Calculated properties

At the HSE06 level, triclinic C₄H₁₀ClNO (P1̄, triclinic) shows a theoretical E_g^dir of 7.06 eV and a theoretical E_gap with SO coupling of 6.90 eV.
At the HSE06 level, tetragonal Rb₄InI₅ (I4, tetragonal) shows a theoretical E_g^dir of 3.51 eV, a theoretical E_gap with SO coupling of 3.41 eV and a theoretical minimum direct band gap with spin-orbit coupling of 3.41 eV.
At the r2SCAN+U level, Li2PuF6 (P-31m) shows a theoretical E_g^dir of 2.25 eV and a theoretical E_gap with SO coupling of 2.24 eV.
At the HSE06 level, C20H20N2O6 (P-1) shows a theoretical E_g^dir of 3.37 eV and a theoretical E_gap with SO coupling of 2.87 eV.